Calculated properties

Al₄NP₂Sb (P3m1) by PET-OMat-S (machine-learned potential) → energy of formation -0.38 eV/atom
Hf₂SSe₇Ti₂ (P3m1) by HSE06+D3(BJ) → volume 21.7 Å³/atom
InLaOSe₂ (P4/nmm) by PBEsol+SOC → computed band gap 0.63 eV
WMo4 (C2/m) by DFT-PBEsol (remark: without LO-TO splitting) → top optical phonon 253 cm-1
AsIn₅P₃Sb (Cm), ε_biax = +2.25% in the (001) plane, all other strains zero by DFT-r2SCAN → energy relative to the unstrained cell 11.68 meV/atom, mean in-plane stress, positive in tension 2.824 GPa
Li₃S₃Sc₂Te₃Y (P31m), biaxial ε∥ = -1.6%, (101̄0) plane by vdW-DF3-opt2 → computed smallest direct gap 1.446 eV
AgPd₄Sr (F4̄3m) by DFT-HSE06 → density of states within about 0.2 eV of the Fermi level 0.453 states/eV per atom
CaS₂Sr (P4/mmm), biaxial ε∥ = -1.5%, (001) plane by DFT-HSE06 → computed smallest direct gap 3.345 eV